Within r2SCAN meta-GGA, FeAlSi [Cmce] is found to have an E_f of -0.10 eV atom⁻¹.